Formula	Space group	Case	Functional	Result
Y17SbB36	R-3m	-	r2SCAN+SOC	mean density of states in a window of roughly ±0.4 eV centred on E_F 0.265 states/eV per atom
Ru6GeSi5	Pmmm	-	DFT-PBEsol	mean density of states in a window of roughly ±0.4 eV centred on E_F 0.174 states/eV per atom
Ba3SrPt3	R-3	-	DFT-PBEsol	mean density of states in a window of roughly ±0.4 eV centred on E_F 0.488 states/eV per atom
Pt3Au2	P-3m1	-	r2SCAN+SOC	mean density of states in a window of roughly ±0.4 eV centred on E_F 0.822 states/eV per atom
Cu2GeSe3	Cm	-	DFT (LDA)	mean density of states in a window of roughly ±0.4 eV centred on E_F 0.206 states/eV per atom
GeAs5	C2/m	-	DFT-PBEsol	mean density of states in a window of roughly ±0.4 eV centred on E_F 0.417 states/eV per atom
BaPt2P	Fddd	-	DFT-r2SCAN	mean density of states in a window of roughly ±0.4 eV centred on E_F 0.333 states/eV per atom
Pt3PdNi4	P4mm	Cu substituting for Ni (site 2 of 4), 25% Cu	DFT-HSE06	mean density of states in a window of roughly ±0.4 eV centred on E_F 0.423 states/eV per atom; spin polarization ratio near the Fermi energy -35.49 %; total spin moment m_s of the cell 3.906 μ_B; maximum local spin moment 1.345 μ_B
Ti5Si3	P63/mcm	point defect Y_{Ti} (8-fold site), sublattice concentration 1/20	DFT-HSE06	mean density of states in a window of roughly ±0.4 eV centred on E_F 0.425 states/eV per atom
La2Pd3AuAs4	P-4m2	neutral point defect v_{Pd} (5-fold site), 30-atom simulation cell	DFT-HSE06	mean density of states in a window of roughly ±0.4 eV centred on E_F 0.312 states/eV per atom
Mo3Pd13	Amm2	neutral point defect Pd_{Mo} (next to 1 Mo and 11 Pd), 32-atom simulation cell	DFT-PBEsol	mean density of states in a window of roughly ±0.4 eV centred on E_F 0.981 states/eV per atom
La2Ir4GaAs3	P-4m2	-	DFT-r2SCAN	mean density of states in a window of roughly ±0.4 eV centred on E_F 0.531 states/eV per atom